DFT results

formula	case	functional	remark	result
TiN(111), with a full layer of O in the places of the next N	recoil ejection of N from the surface, kick along the outward normal to the N atom, which has 6 N-Ti bonds to the surface and lies 2.18 Å below the highest atom, 0.93 nm² cell at 0 K, one trajectory after a recoil of 18.31 eV	r2SCAN molecular dynamics	-	potential energy change at 37.29 fs 13.25 eV; potential energy change at 48.36 fs 15.26 eV; potential energy change at 57.92 fs 12.64 eV; potential energy change at 69.2 fs 10.72 eV
hydroxylated m-HfO₂ (-111) with 2.3/nm² terminal OH and 2.3/nm² bridging OH, subsequently modified by replacing OH with F (3.1/nm²)	recoil ejection of HfF from the surface, kick along the outward normal to the group HfF as a whole, which has 5 Hf-O and 1 Hf-F bonds to the surface and whose Hf lies 1.85 Å below the highest atom, 1.31 nm² cell at 0 K, one trajectory after a recoil of 22.6 eV	r2SCAN molecular dynamics	may be off, as the trajectory didn't conserve energy well	potential energy change at 11.8 fs 1.48 eV; potential energy change at 22.3 fs 3.35 eV; potential energy change at 35.8 fs 5.37 eV; potential energy change at 49.3 fs 8.08 eV; potential energy change at 65.8 fs 10.91 eV; potential energy change at 86.8 fs 13.04 eV
(100)-oriented silicon with 13.5 × 10¹⁴ fluorine atoms/cm² added to its bare p(2×2) asymmetric-dimer surface	one impact of a neutral 25 eV H atom, incident along the normal, on a line that passes 0.72 Å from F 1.0 Å above the top and 1.81 Å from Si 0.2 Å below the top, slab at 0 K, depths below the host's highest atom, negative above it	r2SCAN molecular dynamics	one trajectory, not a mean	potential energy change at 5.7 fs 1.44 eV; potential energy change at 6.6 fs 1.36 eV; potential energy change at 12.5 fs 14.81 eV; potential energy change at 15.4 fs 0.23 eV; potential energy change at 25.3 fs 2.35 eV; potential energy change at 34.7 fs 1.45 eV
monolayer MoS₂ with Cl substituting for S at 1.4 per nm²	recoil ejection of Cl from the surface, kick along the outward normal to the Cl atom, which has 3 Cl-Mo bonds to the surface and is outermost, 1.40 nm² cell at 0 K, one trajectory after a recoil of 3.066 eV	r2SCAN molecular dynamics	the fragment may still share charge with the slab where its flight was stopped	potential energy change at 14.46 fs 0.57 eV; potential energy change at 27.32 fs 1.00 eV; potential energy change at 44.92 fs 1.35 eV; potential energy change at 65.51 fs 1.80 eV; potential energy change at 85.65 fs 2.11 eV; potential energy change at 115.37 fs 2.23 eV
monolayer of WSe2	one impact of a neutral 25 eV Ar atom, incident along the normal, on a line that passes 0.51 Å from Se at the top and 1.48 Å from W 1.7 Å below the top, slab at 0 K, depths below the host's highest atom, negative above it	r2SCAN molecular dynamics	one trajectory, not a mean	potential energy change at 42.4 fs 11.21 eV; potential energy change at 54.7 fs 11.87 eV; potential energy change at 66.8 fs 7.60 eV; potential energy change at 78.3 fs 6.86 eV; potential energy change at 89.5 fs 8.13 eV; potential energy change at 100.7 fs 10.00 eV
initially clean asymmetric-dimer Ge(100)-p(2×2) with Cl added to a coverage of 3.1 × 10¹⁴ atoms/cm²	recoil ejection of Cl from the surface, kick along the outward normal to the Cl atom, which has 1 Cl-Ge bond to the surface and is outermost, 1.28 nm² cell at 0 K, one trajectory after a recoil of 4.041 eV	r2SCAN molecular dynamics	-	potential energy change at 13.14 fs 0.97 eV; potential energy change at 25 fs 1.83 eV; potential energy change at 42.73 fs 2.61 eV; potential energy change at 65.66 fs 3.09 eV; potential energy change at 92.35 fs 3.33 eV
α-cristobalite SiO₂(101) at a coverage of 4.9 F/nm²	recoil ejection of SiF from the surface, kick 50° from the outward normal at a random open azimuth to the group SiF as a whole, which has 3 Si-O bonds to the surface and whose Si lies 1.45 Å below the highest atom, 1.63 nm² cell at 0 K, one trajectory after a recoil of 29.55 eV	r2SCAN molecular dynamics	-	potential energy change at 7.44 fs 5.55 eV; potential energy change at 17.27 fs 12.05 eV; potential energy change at 28.75 fs 14.34 eV; potential energy change at 40.65 fs 14.92 eV; potential energy change at 55.91 fs 16.79 eV; potential energy change at 71.71 fs 18.49 eV
Si₀.₅Ge₀.₅(100)-(2×1):H surface (initially one H per dimer atom) with HCl added at a coverage of 0.8 nm⁻²	recoil ejection of SiCl from the surface, kick along the outward normal to the group SiCl as a whole, which has 1 Si-Si and 2 Si-Ge bonds to the surface and whose Si lies 1.93 Å below the highest atom, 1.22 nm² cell at 0 K, one trajectory after a recoil of 8.763 eV	r2SCAN molecular dynamics	-	potential energy change at 118.64 fs 6.25 eV; potential energy change at 147.24 fs 6.91 eV; potential energy change at 182.44 fs 6.66 eV